First-principles data

crystal & space group & theory & remark & result \\
\hline
tetragonal Sr5Sn2Ge & I4/mmm, tetragonal & DFT-r2SCAN & the magnetic order is undecided & largest atom-resolved magnetic moment 0.16 Bohr magnetons; saturation magnetization 0.01 T; magnitude of the spin polarization at the Fermi level 8 %; energetic preference for ferromagnetism over the lowest-lying alternative ordering 0.0 meV per magnetic atom \\
monoclinic SrMnGa2O6 & C2/c, monoclinic & r²SCAN+U & the magnetic order is undecided & largest atom-resolved magnetic moment 2.64 Bohr magnetons; saturation magnetization 0.27 T; energetic preference for ferromagnetism over the lowest-lying alternative ordering 0.0 meV per magnetic atom \\